Computed values

Formula	Case	Theory	Remark	Result
surface-hydroxylated bixbyite-structured In2O3(111) bearing 3.4 bridge-bonded OH per nm²	N atom (in C6H18N3Sn; bonded to 2 C and Sn, and to In of the surface; one of 2 alike) of the adsorbed product of the step O-H* + Sn(NMe2)4 → O-Sn(NMe2)3* + HNMe2, coverage 0.56 per nm²	r²SCAN+rVV10	the product may have lower forms	smallest bonded N–C distance 1.47 Å; max. N-C bond distance 1.48 Å; N–Sn bond length 2.10 Å; N(adsorbate)-In(surface) bond distance 2.40 Å; height above the topmost non-hydrogen atom of the adsorbate-free surface 1.3 Å
pristine (001) facet of C54-type TiSi2	N atom (bonded to 2 C, and to Ti of the surface; one of 2 alike) of intact adsorbed Sn(NMe2)4, coverage 0.64 per nm²	r²SCAN+rVV10	the thin slab distorts; the surface is metastable, as it has a lower form; partly dissociated, with a bond stretched by over 18%; at best metastable, as a reacted form is lower	smallest bonded N–C distance 1.46 Å; max. N-C bond distance 1.47 Å; N(adsorbate)-Ti(surface) bond distance 2.06 Å; height above the topmost non-hydrogen atom of the adsorbate-free surface 2.2 Å
hydroxylated monoclinic ZrO2(-111) surface (4.5 bridging OH/nm²)	N atom (bonded to 2 C) of intact adsorbed 1,2,4-triazole, coverage 0.75 per nm²	r²SCAN+rVV10	-	smallest bonded N–C distance 1.33 Å; max. N-C bond distance 1.35 Å; height above the topmost non-hydrogen atom of the adsorbate-free surface 3.0 Å
hydroxylated monoclinic HfO2(001) surface (7.6 bridging OH/nm²)	N atom (bonded to 2 C and Hf, and to Hf of the surface; one of 2 alike) of intact adsorbed Hf(NMe2)4, coverage 0.95 per nm²	r²SCAN+rVV10	at best metastable, as a reacted form is lower	smallest bonded N–C distance 1.47 Å; max. N-C bond distance 1.48 Å; N–Hf bond length 2.35 Å; N(adsorbate)-Hf(surface) bond distance 2.51 Å; height above the topmost non-hydrogen atom of the adsorbate-free surface 1.2 Å